Computed values

* monoclinic Pt<sub>4</sub>Ni (C2/m, no. 12): r2SCAN largest atomic moment 1.24 μB, magnetisation 0.00 T, size of the spin polarisation at Fermi level 0.00 %, lead of parallel spins over the best other order -19 meV per magnetic atom
* LaIr2Si2 (I4/mmm), (103) surface: r²SCAN+rVV10 work function 3.90 eV
* orthorhombic Rh<sub>2</sub>AcGe (Cmcm, no. 63): r2SCAN calculated band gap 0.00 eV
* rhombohedral Sn<sub>2</sub>Th<sub>2</sub>Sr<sub>3</sub>As<sub>6</sub> (R-3m, no. 166): r²SCAN+rVV10 net magnetic moment 0.00 μB per atom
* tetragonal Ru<sub>2</sub>LuSi<sub>2</sub> (I4/mmm, no. 139): r2SCAN net magnetic moment 0.00 μB per atom
* Al3(NH)(NH2)N2 (P21): HSE06 calculated least direct gap 4.87 eV
* Co2FeAl (P4/mmm): r2SCAN shear modulus 120 GPa, Young's modulus 300 GPa
* triclinic Ti<sub>12</sub>GaZn<sub>10</sub>N<sub>24</sub> (P1, no. 1): r2SCAN formation energy -1.02 eV per atom